Calculated properties

Compound; Symmetry; Method; Remark; ΔE_mix vs. Pmn21 LiHg2InS4 and Pmn21 AuHg2InS4 [meV per atom]
AuHg4In2LiS8; Pm; HSE06 hybrid DFT; doubtful: the cell and its end members may not have kept one structure; 1.250